DFT results

* orthorhombic La₄Pd₃Si (space group Pmm2), (001) surface plane, terminated by La over Si: r2SCAN workfunction 2.37 eV